crystal & symmetry & system & method & electronic density of states near the Fermi level (within about 0.4 eV) [states/eV per atom] \\
\hline
Ta$_7$Mo & P2/m & $\mathrm{Mo_{Ta}}^{0}$ defect (site 2 of 4), 32-atom cell & r²SCAN+SOC & 1.139 \\